DFT results

We ran r2SCAN meta-GGA on an N vacancy near the interface of SiO2 on Si3N4 (model 2) (4.9 Å into the amorphous Si3N4 from interface 2, at a site bonded to 3 Si) (remark: one site in one model; a metastable level in HSE06; the glass itself may hold the carrier; not converged with the cell's size; the same calculation in HSE06 missed its lab check) and found that its E<sub>t</sub> − E<sub>v</sub> (-1/-2), a-Si<sub>3</sub>N<sub>4</sub> is 3.37 eV and its E<sub>t</sub> − E<sub>v</sub> (-2/-3), a-Si<sub>3</sub>N<sub>4</sub> is 2.59 eV.